{"compound": "HoWO4Cl", "space_group": "P4/nmm, No. 129", "system": "substitutional F impurity at the O site (FO)", "method": "the study of a defect in HSE06 (on r²SCAN's structures)", "remark": "4f levels left out", "dopant donor level below the conduction-band bottom, by HSE06 [eV]": 1.38, "defect's acceptor level by HSE06, above the valence-band top [eV]": 5.26, "defect's deepest level by HSE06, from the nearer band edge [eV]": 1.38}
{"compound": "YHf2VO8", "space_group": "I-42m, No. 121", "system": "substitutional F impurity at the O site (F_{O})", "method": "the study of a defect in HSE06 (on r²SCAN's structures)", "dopant donor level below the conduction-band bottom, by HSE06 [eV]": 1.36, "defect's deepest level by HSE06, from the nearer band edge [eV]": 1.36}
{"compound": "Na2O", "space_group": "Fm-3m", "system": "Ca on Na's site", "method": "a hydrogen-like model (on r²SCAN's band mass)", "remark": "a hydrogen-like estimate", "dopant donor level below the conduction-band bottom, by HSE06 [eV]": 0.12, "defect's deepest level by HSE06, from the nearer band edge [eV]": 0.12}
{"compound": "alpha-Ga2O3", "space_group": "R-3c, No. 167", "system": "substitutional F impurity at the O site (FO)", "method": "a hydrogen-like model (on r²SCAN's band mass)", "remark": "a hydrogen-like estimate", "dopant donor level below the conduction-band bottom, by HSE06 [eV]": 0.02, "defect's deepest level by HSE06, from the nearer band edge [eV]": 0.02}
{"compound": "farringtonite Mg3(PO4)2", "system": "substitutional F impurity at the O site (FO)", "method": "the study of a defect in HSE06 (on r²SCAN's structures)", "dopant donor level below the conduction-band bottom, by HSE06 [eV]": 2.19, "defect's acceptor level by HSE06, above the valence-band top [eV]": 4.94, "defect's deepest level by HSE06, from the nearer band edge [eV]": 2.19}
{"compound": "Cs2Rb3Sr2Ta2O8F3", "space_group": "P-1, No. 2", "system": "substitutional Ba impurity at the Rb site (BaRb)", "method": "a hydrogen-like model (on r²SCAN's band mass)", "remark": "a hydrogen-like estimate", "dopant donor level below the conduction-band bottom, by HSE06 [eV]": 0.05, "defect's deepest level by HSE06, from the nearer band edge [eV]": 0.05}
{"compound": "orthorhombic BiB3O6", "system": "substitutional F impurity at the O site (FO)", "method": "the study of a defect in HSE06 (with r²SCAN's lattice and size correction)", "dopant donor level below the conduction-band bottom, by HSE06 [eV]": 0.80, "defect's acceptor level by HSE06, above the valence-band top [eV]": 4.87, "defect's deepest level by HSE06, from the nearer band edge [eV]": 0.80}
{"compound": "PaVO5", "space_group": "Pnma, No. 62", "system": "substitutional F impurity at the O site (F_{O})", "method": "the study of a defect in HSE06 (in r²SCAN+rVV10's lattice)", "dopant donor level below the conduction-band bottom, by HSE06 [eV]": 1.19, "defect's acceptor level by HSE06, above the valence-band top [eV]": 3.49, "defect's deepest level by HSE06, from the nearer band edge [eV]": 1.19}
{"compound": "AcWO4Cl", "space_group": "C2/m", "system": "F on O's site", "method": "the study of a defect in HSE06 (on r²SCAN's structures)", "dopant donor level below the conduction-band bottom, by HSE06 [eV]": 1.70, "defect's acceptor level by HSE06, above the valence-band top [eV]": 4.02, "defect's deepest level by HSE06, from the nearer band edge [eV]": 1.70}
{"compound": "CsNa2BO3", "space_group": "Pmmn, No. 59", "system": "substitutional F impurity at the O site (FO)", "method": "the study of a defect in HSE06 (on r²SCAN's structures)", "dopant donor level below the conduction-band bottom, by HSE06 [eV]": 0.87, "defect's acceptor level by HSE06, above the valence-band top [eV]": 4.57, "defect's deepest level by HSE06, from the nearer band edge [eV]": 0.87}
{"compound": "NdTaO4", "space_group": "P21/c, No. 14", "system": "substitutional Zr impurity at the Nd site (ZrNd)", "method": "the study of a defect in HSE06 (on r²SCAN's structures)", "remark": "4f levels left out", "dopant donor level below the conduction-band bottom, by HSE06 [eV]": 0.31, "defect's deepest level by HSE06, from the nearer band edge [eV]": 0.31}
{"compound": "Pb3Ta4O13", "space_group": "R3m, No. 160", "system": "substitutional W impurity at the Ta site (WTa)", "method": "the study of a defect in HSE06 (on r²SCAN's structures)", "dopant donor level below the conduction-band bottom, by HSE06 [eV]": 0.90, "defect's acceptor level by HSE06, above the valence-band top [eV]": 3.51, "defect's deepest level by HSE06, from the nearer band edge [eV]": 0.90}